First-principles data

transition-state theory on HSE06-D3(BJ)//r²SCAN+rVV10 predicts that the reaction Zn-O-H* + ZnEt2 → Zn-O-ZnEt* + C2H6 (next cycle's ligand exchange; following O-H* + ZnMe2 → O-ZnMe* + CH4 and then O-ZnMe* + H2O → O-Zn(OH)* + CH4; the grafted Zn is bonded to one O and one OH of the surface) on hydroxylated α-cristobalite SiO$_2$(101) (single silanols, 4.9 OH/nm²) (1.63 nm² cell) (remark: r2SCAN+rVV10 missed its lab check on barriers; a barrierless path may exist; the reference surface relaxed to a lower form) has a log10 of the rate of crossing the barrier in s⁻¹ (from the gas at 1 Torr, per free site, 100 °C) of -5.6, a log10 of the rate of crossing the barrier in s⁻¹ (from the gas at 1 Torr, per free site, 200 °C) of -4.2, a log10 of the rate of crossing the barrier in s⁻¹ (from the gas at 1 Torr, per free site, 300 °C) of -3.3, a log10 of the rate of crossing the barrier in s⁻¹ (from the gas at 1 Torr, per free site, 400 °C) of -2.7, a log10 of the rate constant of crossing the barrier in s⁻¹ (from the adsorbed state, 100 °C) of -2.0 and a log10 of the rate constant of crossing the barrier in s⁻¹ (from the adsorbed state, 200 °C) of 1.1.